DFT results

We ran WC on TlGaSe$_{2}$ (I4/mcm) and found that its calculated electronic band gap is 0.38 eV. In the lab, TlGaSe2 (monoclinic, C2/c) shows a band gap of 1.95 eV (indirect). We ran HSE12s on the (0 1 0) surface plane of Ca$_{5}$S$_{4}$Se (C2/m) (6.0 Å thick layer) and found that its calculated electronic band gap is 2.25 eV.